Computed values

PET-MAD-S 1.6 (machine-learned potential) run on HgMg4SeTe4 [Cm], at 4.5 GPa finished: volume per atom = 29.5 Å³/atom
DFT-PBEsol run on MgMnSe2 (magnesium manganese selenide) [P-4m2], under biaxial strain of +2% in the (001) plane, other dimensions fixed finished: average nearest-neighbour interatomic distance = 2.562 Å, minimum first-shell distance around Mn = 2.547 Å, distance from Mn to its farthest first-shell neighbor = 2.547 Å
DFT-r2SCAN run on Sc8AsP3Sb4 [I4/mmm] finished: formation energy from the elements = -1.30 eV per atom
DFT-PBEsol run on L12 Fe3Pt [Pm-3m], spins 120° order finished: average nearest-neighbour interatomic distance = 2.597 Å
DFT-PBEsol run on LaYFe2CGe2 [Cm], uniaxial strain ∥ [100]: +1% finished: electronic density of states near the Fermi level (within about 0.2 eV) = 0.541 states/eV per atom, strain energy = 1.040 meV atom⁻¹, uniaxial stress (tension positive) = 2.090 GPa
optB88-vdW run on Ba-Zn-Sn compound Ba3Zn2Sn4 [C2/m], under biaxial strain of -1% in the (001) plane finished: electronic density of states near the Fermi level (within about 0.2 eV) = 0.263 states/eV per atom
r2SCAN+D3(BJ) run on C4H8N10O8 [P-1], at 3 GPa (remark: without LO-TO splitting) finished: ω_max(Γ) = 3481 cm-1
DFT-r2SCAN run on Yb-Ag-Au-In compound Yb2AgAuIn4 [Amm2], uniaxial strain ∥ [010]: -3% finished: lattice parameter a = 7.656 Å, length of lattice vector b = 4.463 Å, cell length c = 10.88 Å, ρ = 9.922 g cm⁻³, average nearest-neighbour interatomic distance = 2.904 Å, minimum first-shell distance around Ag = 2.828 Å
optB88-vdW run on Ag-Cu-In compound Ag8CuIn3 [P3m1] finished: electronic density of states near the Fermi level (within about 0.4 eV) = 0.309 states/eV per atom
vdW-DF-cx run on Nb-Cu-Ni-Pt compound Nb8CuNi3Pt12 [R-3m] finished: electronic density of states near the Fermi level (within about 0.4 eV) = 1.116 states/eV per atom
r2SCAN+D4 run on Cu2InAlO4 [P2/m] (remark: doubtful: it includes the strain energy of another functional's geometry) finished: formation energy from the elements = -1.80 eV per atom
SevenNet-0 (machine-learned potential) run on Y4C2SeS [R3m] finished: formation energy from the elements = -1.21 eV per atom